Cd3PbS3Te in R3m; HSE06 hybrid DFT; calculated band gap 1.63 eV
Sr2NdRuO6 (strontium neodymium ruthenium oxide) in Fm-3m; DFT (PBEsol) (remark: doubtful); N(E) within ~0.2 eV of EF 0.884 states/eV per atom; DOS spin polarization near EF 55.41 %; maximum atom-resolved spin moment 2.157 μB
ZrNbCrC (zirconium niobium chromium carbide) in P-6m2; PBEsol+DMFT; largest persistent d-electron local moment in the paramagnet 0.719 μB; instantaneous d-shell moment (maximum over sites) 2.105 μB; effective mass enhancement 1.366
titanium sesquisulfide (Ti2S3) in R-3, +3% axial strain in the [11-20] direction; DFT (PBEsol); N(E) within ~0.2 eV of EF 0.593 states/eV per atom; strain-induced change in total energy 6.761 meV per atom; axial stress under uniaxial loading (tensile positive) 4.079 GPa
Mo2RhPt in Cmmm; DFT-LDA; N(E) within ~0.2 eV of EF 0.732 states/eV per atom; avg. Fermi velocity vF 4.700 10⁵ m/s
Sn2HfH8 (tin hafnium hydride) in C2/m; rev-vdW-DF2; E_form 0.21 eV atom⁻¹
Sr2ZrHfO6 in Fm-3m; HSE06 hybrid DFT; conduction-band effective mass 0.48 m0
Co4Al3Ge (cobalt aluminum germanide) in Pmmm, -3% axial strain in the [001] direction; PBEsol+DMFT; calculated band gap 0.00 eV